DFT results

| crystal | symmetry | case | method | result |
|---|---|---|---|---|
| WNbS4 | #10 | - | LDA | computed band gap 0.00 eV |
| NiNa2O2 | #36 | point defect Ga_Ni, 1 in 6 | vdW-DF-cx | net spin moment of the cell 1 μB; largest spin moment on one atom 0.342 μB |
| LiO2 (lithium superoxide) | #14 | point defect V_O[0] (3-fold site), 24-atom cell | GGA-PBEsol | mean outward shift of the defect site's first shell of neighbours 0.137 Å; largest shift of a host atom 0.470 Å |
| In2CuNi2 | #164 | - | HSE06 | density of states within about 0.4 eV of the Fermi level 0.373 states/eV per atom |